Computed values

TiReS₄ (space group P-3m1), pressure: 4 GPa
functional: LDA
calculated energy gap: 0.00 eV

β-Ti₃Au
functional: HSE
average DOS within approximately ±0.2 eV of the Fermi level: 0.510 states/eV per atom

Sr₂Fe₂BiAsN (space group Cm)
functional: r²SCAN
remark: doubtful: it includes the strain energy of another functional's geometry
formation enthalpy: -0.62 eV per atom

AuCuGaAl (space group F-43m)
functional: PET-OMat-S (machine-learned potential)
remark: without LO-TO splitting
highest-frequency Γ mode without LO–TO splitting: 191 cm⁻¹

NbMoC₂ (space group P-6)
functional: GGA-PBEsol
remark: doubtful: the average over energy may be far from the value at the Fermi level itself, and can even change the other way
average DOS within approximately ±0.4 eV of the Fermi level: 0.563 states/eV per atom

FeCoPtNi (space group P2/m), +2% biaxial strain parallel to (100)
functional: PET-OMat-S (machine-learned potential)
V/N: 12.8 Å3/atom

wurtzite-stannite Cu₂HgGeS₄, pressure: 8 GPa
functional: HSE
calculated energy gap: 1.58 eV
lab value: Cu2HgGeS4 (high-temperature orthorhombic, Pmn21) at ambient pressure: band gap 1.6 eV

C₂H₇N₃S₂ (space group P-1), pressure: 1 GPa
functional: PBEsol+D3
calculated lowest direct bandgap: 1.383 eV

RbLi₂AsCl₆ (space group R-3)
functional: GGA-PBEsol
arithmetic mean of the Voigt and Reuss shear moduli: 8.58 GPa
Young's modulus (Voigt–Reuss–Hill average): 21.92 GPa
elastic stiffness c11: 36.74 GPa
elastic stiffness c12: 10.94 GPa
elastic stiffness c13: 7.42 GPa

Y6In3O2 (space group I4/mmm), +2.4% biaxial strain in the (001) plane
functional: r²SCAN
V/N: 25.3 Å3/atom

ScPt₂Ga (space group P4/mmm)
functional: HSE
remark: doubtful: it includes the strain energy of another functional's geometry
formation enthalpy: -1.12 eV per atom

Bi2Si3O9 (space group P63/m), +1.5% biaxial strain in the (10-10) plane
functional: WC
calculated lowest direct bandgap: 3.548 eV

BiO2 (space group C2/c)
functional: GGA-PBEsol
harmonic mean of the directional hole effective masses: 1.818 m0

VTi2Si3C6 (space group P3m1), at 4 GPa
functional: WC
V/N: 11.2 Å3/atom

WHfSi₃C₅ (space group P3m1)
functional: HSE
calculated energy gap: 0.00 eV

YHf₂Al₄ (space group I4/mmm)
functional: LDA
average DOS within approximately ±0.2 eV of the Fermi level: 0.826 states/eV per atom